DFT results

r2SCAN run on rhombohedral ordered Mg0.2Cd0.8Te in R3m, uniaxial [1-100] strain of +1.5% finished: E_strain = 0.977 meV/atom, axial stress under uniaxial loading (tensile positive) = 0.602 GPa